## cubic diamond (C), substitutional vanadium, charge 0, spin 1/2, about D2d symmetry, nucleus: C with 4 C at 1.53 to 1.55 Å, 4.37 Å from the atom with the most spin, mean of 8 alike
r2SCAN on HSE06 geometries results
remark: in a test radical the isotropic part was over 25% off the all-electron value
isotropic ¹³C hyperfine coupling a: 1.05 MHz
axial ¹³C hyperfine coupling b (A∥ = a + 2b): 0.23 MHz

## 4H-SiC, Be_{C}, 4H polytype, charge +1, spin 3/2, on the quasi-cubic site of C, about C3v symmetry, nucleus: C with 4 Si at 1.87 to 1.89 Å, 3.12 Å from the atom with the most spin, mean of 6 alike
PBEsol on HSE06 geometries results
remark: this charge is never the stable one
isotropic ¹³C hyperfine coupling a: 4.35 MHz
axial ¹³C hyperfine coupling b (A∥ = a + 2b): 2.33 MHz
net spin on the atom (in its Voronoi cell): 0.071 electrons